Computed values

We ran rSCAN on the neutral Te vacancy (VTe) in wurtzite MgTe (36-atom host supercell, Te-rich regime) (remark: doubtful: it includes the strain energy of another functional's geometry) and found that its defect formation enthalpy ΔH_f is 4.1 eV.
We ran GGA-PBE on a (110)-cut slab of Nb (ca. 12 Å thick, outermost niobium exchanged for vanadium) and found that its density of states within about 0.2 eV of the Fermi energy is 1.369 states/eV per atom, its spin polarisation near the Fermi level is -12.48 % and its largest local spin magnetic moment μ_spin is 1.142 μ_B.